Q: What does TASK give for Mg on Al's site near the interface of amorphous Al2O3 on amorphous InGa3Zn2O8 (0.0 Å into the amorphous InGa3Zn2O8 from interface 1, at a site bonded to 5 O) (remark: one site in one model; one charge is only metastable; the glass itself may hold the carrier; involves a charge at which the stack's own anions bond to each other; the same calculation in HSE06 missed its lab check)?
A: The E(+1/0) − EV, with EV of amorphous InGa3Zn2O8 is -0.41 eV and the E(+1/-1) − EV, with EV of amorphous InGa3Zn2O8 is -0.32 eV.

Q: What does TASK give for V_O + N near the interface of a-HfO2 on a-InGa3Zn2O8 (at a depth of 1.4 Å in amorphous InGa3Zn2O8 from interface 1) (remark: one site in one model; a metastable level in HSE06; the glass itself may hold the carrier; the defect moves or rebonds away from this site; a nearby site is lower; a lower state of another sort isn't counted; includes a wider rearrangement of the stack; an unsure charge correction; the same calculation in HSE06 missed its lab check)?
A: The E(+3/+2) − EV, with EV of amorphous InGa3Zn2O8 is 2.55 eV.